{"compound": "F1 Na1 Nb2 O6 Sr1", "space_group": "I-4m2, no. 119", "method": "DFT (r2SCAN)", "mn* parallel to the (001) plane [m0]": 0.38}
{"compound": "Ir1 O6 Te1 Zn1", "space_group": "P-31c, no. 163", "method": "DFT (r2SCAN)", "mn* parallel to the (001) plane [m0]": 2.8}
{"compound": "As1 Ba6 P3", "space_group": "R3, no. 146", "method": "r2SCAN+rVV10", "mn* parallel to the (001) plane [m0]": 0.37, "me* along c [m0]": 0.23}
{"compound": "Cs1 O4 Pr1 Si1", "space_group": "P2₁/m, no. 11", "method": "DFT (r2SCAN)", "electron effective mass along the b axis [m0]": 0.53, "electron effective mass along a direction 17° from [001] [m0]": 0.63, "electron effective mass at 17° from the normal to the bc plane [m0]": 0.79}
{"compound": "Au1 Ga4 S7", "space_group": "Pmn2₁, no. 31", "method": "r2SCAN+rVV10", "me* along a [m0]": 1.6, "electron effective mass along the b axis [m0]": 6.8, "me* along c [m0]": 10}
{"compound": "Ac1 Ca1 N3 Sn1", "space_group": "Pmmn, no. 59", "method": "DFT (r2SCAN)", "me* along a [m0]": 0.16, "electron effective mass along the b axis [m0]": 0.26, "me* along c [m0]": 0.70}
{"compound": "Cl1 I5 La2", "space_group": "Pm, no. 6", "method": "r2SCAN+rVV10", "electron effective mass me* at 12° from a [m0]": 6.1, "electron effective mass along the b axis [m0]": 6.5, "effective electron mass at 12° to the ab-plane normal [m0]": 13}
{"compound": "Tl4PuCl7", "space_group": "C2/m", "method": "r2SCAN+rVV10", "electron effective mass along the b axis [m0]": 6.1}
{"compound": "Ca2 Cl9 Rb3 Sr1", "space_group": "P-3m1, no. 164", "method": "r2SCAN+rVV10", "mn* parallel to the (001) plane [m0]": 0.45, "me* along c [m0]": 0.44}
{"compound": "Br8 Pa2 Se1", "space_group": "C2/m, no. 12", "method": "r2SCAN+rVV10", "me* along a [m0]": 6.1, "electron effective mass along the b axis [m0]": 12}
{"compound": "C₆H₁₈F₄O₂P₂Si", "space_group": "P2₁/c, no. 14", "method": "r2SCAN+rVV10", "electron effective mass along a direction 9° from [001] [m0]": 0.58, "electron effective mass along the b axis [m0]": 0.60, "electron effective mass at 9° from the normal to the bc plane [m0]": 0.78}
{"compound": "Ba2YWO6", "space_group": "C2/m", "method": "r2SCAN+U", "effective electron mass at 7° to the ab-plane normal [m0]": 0.52, "electron effective mass me* at 7° from a [m0]": 0.54}
{"compound": "Cs2Li2TiTe4", "space_group": "C222", "method": "r2SCAN+rVV10", "me* along a [m0]": 1.2, "me* along c [m0]": 1.8, "electron effective mass along the b axis [m0]": 6.3}
{"compound": "Cl1 F1 O1 Pb2", "space_group": "Cmme, no. 67", "method": "DFT (r2SCAN)", "me* along a [m0]": 0.35, "me* along c [m0]": 0.40, "electron effective mass along the b axis [m0]": 0.42}
{"compound": "CsSr2PuO5", "space_group": "Immm", "method": "DFT (r2SCAN)", "me* along c [m0]": 19}
{"compound": "KAlP2S7", "space_group": "C2", "method": "DFT (r2SCAN)", "electron effective mass at 9° from [101] [m0]": 0.54, "electron effective mass along the b axis [m0]": 4.0, "electron effective mass along a direction 24° from [001] [m0]": 4.7}
{"compound": "C₄H₉ClN₂", "space_group": "C2/c, no. 15", "method": "r2SCAN+rVV10", "electron effective mass at 6° from the normal to the bc plane [m0]": 3.5, "electron effective mass along a direction 6° from [001] [m0]": 8.0, "electron effective mass along the b axis [m0]": 14}
{"compound": "Mo16 O44 Y1", "space_group": "P1, no. 1", "method": "r2SCAN+U", "electron effective mass along a direction 7° from [001] [m0]": 1.0, "conduction-band effective mass at 7° to the b direction [m0]": 3.4}
{"compound": "O6 S1 Sb2", "space_group": "P2₁2₁2, no. 18", "method": "r2SCAN+rVV10", "electron effective mass along the b axis [m0]": 0.60, "me* along c [m0]": 1.6, "me* along a [m0]": 1.8}
{"compound": "C18H24CdN10O6", "space_group": "P-1", "method": "r2SCAN+rVV10", "electron effective mass at 9° from [11−1] [m0]": 25}
{"compound": "C₁₃H₁₀O₄", "space_group": "P-1, no. 2", "method": "r2SCAN+rVV10", "electron effective mass at 10° from [01−1] [m0]": 2.6, "electron effective mass me* at 11° from a [m0]": 7.7, "electron effective mass at 7° from [1−1−1] [m0]": 21}
{"compound": "Mg2 N3 Nb1", "space_group": "C2/c, no. 15", "method": "DFT (r2SCAN)", "electron effective mass at 11° from [10−1] [m0]": 0.39, "electron effective mass at 20° from [101] [m0]": 0.99, "electron effective mass along the b axis [m0]": 1.2}
{"compound": "YTeO3(NO3)", "space_group": "Cmce", "method": "r2SCAN+rVV10", "me* along c [m0]": 7.4, "me* along a [m0]": 12, "electron effective mass along the b axis [m0]": 15}
{"compound": "Na2InCrO4", "space_group": "P2/m", "method": "r2SCAN+U", "electron effective mass me* at 2° from a [m0]": 0.35, "electron effective mass along the b axis [m0]": 0.42, "effective electron mass at 2° to the ab-plane normal [m0]": 0.50}
{"compound": "As1 I6 Tl1 V1", "space_group": "P312, no. 149", "method": "r2SCAN+U+rVV10", "mn* parallel to the (001) plane [m0]": 0.93, "me* along c [m0]": 0.58}
{"compound": "CH₃NH₃F", "space_group": "R3m, no. 160", "method": "r2SCAN+rVV10", "mn* parallel to the (001) plane [m0]": 0.65, "me* along c [m0]": 6.7}
{"compound": "Ag2 I6 Pt1", "space_group": "P-31m, no. 162", "method": "r2SCAN+rVV10", "mn* parallel to the (001) plane [m0]": 2.6, "me* along c [m0]": 1.1}
{"compound": "β-Na₂U₂O₇", "method": "DFT (r2SCAN)", "electron effective mass along the b axis [m0]": 8.4, "me* along c [m0]": 14}
{"compound": "La5 Li5 N12 Si4", "space_group": "P-4b2, no. 117", "method": "DFT (r2SCAN)", "mn* parallel to the (001) plane [m0]": 2.9, "me* along c [m0]": 0.81}
{"compound": "C2 Ca1 O6 V1", "space_group": "R-3, no. 148", "method": "r2SCAN+U", "mn* parallel to the (001) plane [m0]": 2.2, "me* along c [m0]": 3.3}
{"compound": "La2 Rb3 Se6 Y1", "space_group": "C2/m, no. 12", "method": "r2SCAN+rVV10", "electron effective mass along the b axis [m0]": 0.58, "electron effective mass me* at 6° from a [m0]": 0.59, "effective electron mass at 6° to the ab-plane normal [m0]": 0.70}
{"compound": "Ca1 Ir1 O6 Sr3", "space_group": "R-3c, no. 167", "method": "DFT (r2SCAN)", "mn* parallel to the (001) plane [m0]": 4.1, "me* along c [m0]": 6.1}